DFT results

ZrMn2 Laves phase, without spin polarization
functional: GGA-PBEsol
DOS within ~0.4 eV of EF: 1.386 states/eV per atom
total energy relative to the ferromagnetically initialized calculation: 2.86 meV per Mn atom

MoAl5 [No. 167]
functional: WC
DOS within ~0.4 eV of EF: 0.267 states/eV per atom